formula & space group & case & experiment & functional & remark & result \\
\hline
O3 Tl2 & R$\bar{3}$c & - & O3 Tl2 (Ia-3): density = 10.2 g/cm³ & HSE06 & - & density 10.70 g/cm³; energy above competing phases 30 meV/atom \\
Ba2Fe3F10 & P21/c & - & - & r2SCAN+U & - & bulk modulus 67 GPa \\
LiAu3 & Pm-3m & (111) surface & - & r2SCAN & - & work function 4.56 eV \\
ordered CuIn$_{0.5}$Ga$_{0.5}$Te$_{2}$ & I$\bar{4}$ & temperature: 600, bands: hse06, carriers: holes, doping: 19 & - & r2SCAN's bands fitted to HSE06's (without spin-orbit coupling) & - & band gap of the bands used, in HSE06 1.23 eV \\
C2 Hf1 Ta3 & P$\bar{3}$m1 & (10$\bar{1}$2)-oriented surface & - & r2SCAN & - & surface energy 2.95 J/m2 \\
Cu2 Hg1 S1 Se3 Sn1 & Cm & - & - & HSE06 & - & formation energy -0.40 eV/atom \\
Ag2 Hg1 Si1 Te4 & I$\bar{4}$ & - & - & HSEsol & - & calculated band gap 1.16 eV \\
Po1 Si1 Zr1 & P4/nmm & - & - & r2SCAN & - & formation energy -0.71 eV/atom \\
MgInGaO4 & P4122 & - & - & DD-r2SCANH with spin-orbit coupling & - & excess of the least direct gap over the band gap by DD-r2SCANH 0.00 eV \\
Ga3 Ge1 Rh1 Y1 & I4mm & - & - & r2SCAN & - & phonon-limited resistivity at 300 K along the best direction in r2SCAN, with any correction for spin-orbit coupling 25.66 μΩ cm \\
P1 Sn3 Zr5 & P6$_{3}$/mcm & - & - & r2SCAN & - & formation energy -0.93 eV/atom \\
Ca3 Mg1 Se4 & P4/mmm & - & - & r2SCAN+rVV10 & - & formation energy -2.08 eV/atom \\
Se5 Zr1 & Cmcm & - & - & Boltzmann equation in r2SCAN+rVV10 & without scattering by electrons & ratio of the best direction's lattice thermal conductivity to the worst's at 300 K by the Boltzmann equation in r2SCAN 7.74; lattice thermal conductivity in r2SCAN with dispersion forces at 300 K in the worst direction 0.56 W/(m K); mean lattice thermal conductivity at 300 K by the Boltzmann equation in r2SCAN 2.21 W/(m K) \\
Cu2SiSeS2 & Imm2 & - & - & B3LYP & - & calculated least direct gap 1.61 eV; calculated band gap with spin-orbit coupling 1.58 eV; density 4.14 g/cm³; energy above competing phases 7 meV/atom \\
Ba1 Cd2 K1 O11 V3 & P2$_{1}$/c & - & - & r2SCAN+U & - & free path beyond which half of the heat is carried at 300 K by the Boltzmann equation in r2SCAN+U 6.6 nm; share of the heat-carrying phonons' scattering that is by four-phonon collisions at 300 K by the Boltzmann equation in r2SCAN+U 22.1 % \\
Ag2 Li3 & Cmcm & - & - & G₀W₀@r2SCAN & - & lifetime of electrons at 2 eV by G0W0 4.4 fs; inelastic mean free path of electrons at 2 eV by G0W0 4.1 nm; inelastic mean free path of electrons at 5 eV by G0W0 0.97 nm; lifetime of holes at 2 eV by G0W0 5.2 fs; inelastic mean free path of holes at 2 eV by G0W0 3.5 nm \\